1. W3Mo2 in Fmmm, (010) surface, 4.5 Å film: optB88-vdW average DOS within approximately ±0.2 eV of the Fermi level 0.997 states/eV per atom
2. VAg2BaSeS3 in P1: PBEsol+DMFT largest paramagnetic-state d-shell local moment at long times 1.259 μ_B, largest instantaneous d-electron local moment 2.012 μ_B, mass enhancement m*/m 2.299
3. Ti3WO8 in Pmm2: r2SCAN average DOS within approximately ±0.4 eV of the Fermi level 0.351 states/eV per atom, spin polarization near the Fermi level 38.06 %, largest on-site spin moment 0.536 μ_B
4. RbKCdO2 in I4mm, (100) surface, 8.0 Å film: MACE-MPA-0 (machine-learned potential) surface energy per unit area 0.30 J m⁻²
5. Mo3Al2C in P4132, Cu substituting for Mo, 1 in 12: r2SCAN+D3(BJ)-ATM average DOS within approximately ±0.4 eV of the Fermi level 0.520 states/eV per atom
6. ordered Hg0.375Zn0.625Te in Cm, neutral Hg monovacancy (site 2 of 2), 32-site supercell, all Δμ = 0 relative to the elemental phases: LDA (remark: doubtful: it includes the strain energy of another functional's geometry) formation enthalpy 1.78 eV
7. MoHfSi in P-62m: HSE06 (remark: doubtful: it includes the strain energy of another functional's geometry) heat of formation -0.67 eV atom⁻¹
8. Sc4GeAs2Se in P2/m, Ti replacing Sc (next to 3 As, 1 Ge and 2 Se), 25% Ti substitution: TM average DOS within approximately ±0.4 eV of the Fermi level 0.375 states/eV per atom